First-principles data

Cd$_2$MgSSe$_2$ in P$\bar{3}$m1 by r2SCAN -> elastic constant C33 123.6 GPa, elastic constant C44 37.52 GPa, Poisson's ratio (Hill average) 0.276, longitudinal speed of sound in a polycrystal 4.659 km/s, transverse speed of sound in a polycrystal 2.592 km/s, elastic Debye temperature 309.9 K
Y2CuO4 in I4/mmm by r2SCAN -> elastic constant C33 266.8 GPa, elastic constant C44 30.95 GPa, Poisson's ratio (Hill average) 0.315, longitudinal speed of sound in a polycrystal 6.522 km/s, transverse speed of sound in a polycrystal 3.388 km/s, elastic Debye temperature 489.3 K
Nb$_8$Re in I4/mmm by r2SCAN -> elastic constant C33 279.2 GPa, elastic constant C44 19.14 GPa, Poisson's ratio (Hill average) 0.432, longitudinal speed of sound in a polycrystal 4.852 km/s, transverse speed of sound in a polycrystal 1.680 km/s, elastic Debye temperature 218.8 K
Cu8Ga in I4/mmm by r2SCAN -> elastic constant C33 189.1 GPa, elastic constant C44 82.70 GPa, Poisson's ratio (Hill average) 0.357, longitudinal speed of sound in a polycrystal 4.959 km/s, transverse speed of sound in a polycrystal 2.341 km/s, elastic Debye temperature 345.0 K